r2SCAN+rVV10 gives Cu$_2$GaBTe$_4$ [No. 121] a magnetization M of 0.00 μB per atom.

r²SCAN gives fluorite calcium difluoride a ΔH$_f$ of -4.25 eV/atom. When it is measured, the formation enthalpy is -1215 kJ/mol (fluorite, 298.15 K).

r²SCAN predicts that Ge6B7As6N7 [P-6] has a ΔH$_f$ of -0.76 eV/atom.

r²SCAN gives TiNb3O4 [I4/mmm] a magnetization M of 0.00 μB per atom.

HSE06 with spin-orbit coupling predicts that KCdF3 [Pnma] has a calculated E$_g$ of 6.13 eV.

r²SCAN gives MnRh3GaSi [P3m1] a magnetization M of 0.82 μB per atom.

r²SCAN predicts that ordered Rb$_{0.5}$Li$_{0.5}$O [No. 14] has a ΔH$_f$ of -1.33 eV/atom.

r2SCAN+rVV10 gives SnTaS3 [P-1] an incompressibility of 38 GPa.

HSE06 gives InAs$_3$O$_9$ [No. 9] a calculated E$_g$ of 4.54 eV.

r²SCAN predicts that KThPt$_4$ [No. 216] (face: (1 0 0)) (remark: with most of the surface rearranged) has an A({100})/A$_{total}$ from the Wulff construction of 58 %.

r2SCANh gives ordered Hf$_{7.5}$Ti$_{3.5}$W$_{0.5}$Mo$_{0.5}$O$_{24}$ [No. 35] (remark: the magnetic order is undecided) a max. atomic moment of 1.64 μB.

r2SCANh gives Cd7InP16 [P1] a calculated E$_g$ of 1.07 eV.

r²SCAN gives CaPd$_3$Be$_2$ [No. 191] a ρ of 6.96 g/cc, a cohesive energy of 4.31 eV/atom and a N(E$_F$) of 0.266 per eV per atom.

r²SCAN gives a (20$\bar{1}$)-oriented surface of Ca$_3$Y$_2$GeS$_4$ [No. 8] a surface energy of 0.71 J/m^2.

r²SCAN predicts that a (11$\bar{2}$1)-oriented surface of Ni$_6$Ge$_2$Si [No. 189] (nonmagnetic calculation) has a surface energy of 1.72 J/m^2.

HSE06 gives Rb2Mo3Tc3Sb3Se3 [P-6] a calculated E$_g$ of 0.73 eV.

PBE0 gives Na$_7$EuBe$_8$SiO$_4$(AsO$_4$)$_7$ [No. 5] a ρ of 3.49 g/cc and a signed distance to the hull of all other phases (positive above) of 15 meV atom⁻¹.

HSE06 predicts that h-BN-type magnesium monoxide (remark: or more) has a min[E$_{CB2}$(k) − E$_{CB1}$(k)] for k near the CBM (HSE06) of 3 eV and a HSE06 minimum same-k energy spacing from the lowest conduction band to the next near the conduction band minimum (up to 5 eV) of 5.00 eV.

r2SCAN+rVV10 gives strontium disulfide [No. 205] a magnetization M of 0.00 μB per atom.

r²SCAN predicts that Y2Ga2Sb [R-3m] has a shear modulus G of 48 GPa and an E-modulus of 118 GPa.

r2SCAN+rVV10 gives ReTeSe [No. 2] a ρ of 9.38 g/cc, a signed distance to the hull of all other phases (positive above) of 80 meV atom⁻¹ and a cohesive energy of 4.65 eV/atom.

HSE06 predicts that YCu2ScTe2Se2 [P3m1] has a calculated minimum direct energy gap of 1.82 eV and a ρ of 5.52 g/cc.

r2SCAN+rVV10 gives the (11-1) surface of Ge2MoO6 [C2/m] a surface energy of 1.41 J/m^2.

r²SCAN gives KLu$_2$Sc$_3$Ir$_4$Au$_2$ [No. 123] a ρ of 12.15 g/cc, a cohesive energy of 5.66 eV/atom and a N(E$_F$) of 0.281 per eV per atom.